Formula; Space group; Functional; Remark; Bulk over shear modulus; Longitudinal sound speed [km/s]; Transverse sound speed [km/s]; Mean sound speed [km/s]; Debye temperature [K]; Minimum lattice thermal conductivity [W/(m K)]
C10H12MnN2O8S2; P21/c; r²SCAN+rVV10; -; 2.33; 4.63; 2.42; 2.71; 377; 1.2
Ga₃InPt₄Sr₂; P4̄m2; r²SCAN; metallic, and in good metals electrons carry most of the heat; 7.24; 3.41; 1.16; 1.32; 144; 0.42
CrTe₄Ti₂; C2/m; r²SCAN; metallic, and in good metals electrons carry most of the heat; 1.56; 3.94; 2.32; 2.57; 260; 0.55
ThSn2; Cmcm; r²SCAN; metallic, and in good metals electrons carry most of the heat; 1.78; 3.83; 2.17; 2.41; 235; 0.49